Computed values

compound & symmetry & functional & remark & result \\
\hline
CaMgAl & Imma & r2SCAN & - & heat of formation -0.21 eV/atom \\
Sr4Ca3PbS8 & R-3m & r²SCAN+rVV10 & - & crystallographic density D$_x$ 3.80 g/cm3; E$_{hull}$ (compound itself excluded from the hull) 22 meV atom⁻¹; cohesive energy 4.87 eV/atom \\
Cs2AuI5 & I4mm & r²SCAN+rVV10 & - & crystallographic density D$_x$ 4.99 g/cm3; E$_{hull}$ (compound itself excluded from the hull) 32 meV atom⁻¹; cohesive energy 2.50 eV/atom \\
(10-10) hexagonal GaY$_4$Te$_3$ surface & P6$_3$/mmc, No. 194 & r2SCAN & - & r2SCAN molecular adsorption energy of NH$_3$ -1.21 eV \\
rhombohedral Co$_3$Ti$_2$Si & R-3m, No. 166 & r2SCAN & - & B$_0$ 223 GPa \\
monoclinic HgS$_3$ & C2, No. 5 & r²SCAN+rVV10 & - & magnetic moment 0.00 μ_B/atom \\
trigonal Cu$_2$Pt$_5$Co$_2$ & P-3m1, No. 164 & r2SCAN & - & crystallographic density D$_x$ 16.40 g/cm3; E$_{hull}$ (compound itself excluded from the hull) 61 meV atom⁻¹; cohesive energy 5.18 eV/atom; N(E$_F$) 0.65 per eV per atom \\
tetragonal Al$_2$BeSi$_2$O$_8$ & I4$_1$/acd, No. 142 & HSE06 & - & calculated VBM–CBM gap 7.69 eV \\
(100) cubic Th$_2$Rh$_2$O$_7$ surface & Fd-3m, No. 227 & r2SCAN & - & surface energy 1.26 J/m² \\
orthorhombic BeGeAs$_2$ & Pna2$_1$, No. 33 & r²SCAN+rVV10 & - & shear elastic modulus 58 GPa; modulus of elasticity in tension 140 GPa \\
monoclinic CuLu$_2$NaSe$_4$ & P2/m, No. 10 & r²SCAN+rVV10 & - & magnetic moment 0.00 μ_B/atom \\
rhombohedral MgCaSbCl & R-3m, No. 166 & HSE06 & - & calculated minimum vertical gap between the valence and conduction bands 2.63 eV \\
orthorhombic VBiS$_3$ & Pnma, No. 62 & r²SCAN+rVV10 & - & mean atomic volume 20.7 Å^3/atom \\
tetragonal Hf$_2$O$_3$Se & P4/nmm, No. 129 & r²SCAN+rVV10 & - & mean atomic volume 12.7 Å^3/atom \\
trigonal Sr$_2$(SO$_4$)$_2$·H$_2$O & P3$_1$, No. 144 & r2SCAN & - & crystallographic density D$_x$ 3.30 g/cm3; E$_{hull}$ (compound itself excluded from the hull) 14 meV atom⁻¹; cohesive energy 4.78 eV/atom \\
orthorhombic Rh$_4$Mg$_4$ScLu & Cmmm, No. 65 & r2SCAN & - & heat of formation -0.67 eV/atom \\
rhombohedral Sc$_{18}$GeTe$_{28}$ & R3, No. 146 & r²SCAN+rVV10 & - & mean atomic volume 30.1 Å^3/atom \\
tetragonal Ni$_3$Ta & - & r2SCAN & - & heat of formation -0.34 eV/atom \\
orthorhombic KVO$_3$·H$_2$O & Pnma, No. 62 & r2SCAN & - & mean atomic volume 12.5 Å^3/atom \\
trigonal Ge$_4$Te$_5$ & P-3m1, No. 164 & r²SCAN+rVV10 & - & heat of formation -0.03 eV/atom \\
orthorhombic BeK$_2$S$_2$ & Ibam, No. 72 & r2SCAN & - & mean atomic volume 23.5 Å^3/atom \\
tetragonal GaNaSi & P4/nmm, No. 129 & r2SCAN & - & B$_0$ 41 GPa \\
(101) tetragonal SnMgLiNaSe$_4$ surface & I-4, No. 82 & r²SCAN+rVV10 & may be polar & surface energy 0.49 J/m² \\
cubic MgRbBO$_3$ & P2$_1$3, No. 198 & HSE06 & - & calculated minimum vertical gap between the valence and conduction bands 6.36 eV \\